* NaAgCaPbCl6 (space group R3): r²SCAN+rVV10 energy relative to the composition-weighted average of Na2CaPbCl6 and Ag2CaPbCl6 in their R3 forms 2.136 meV/atom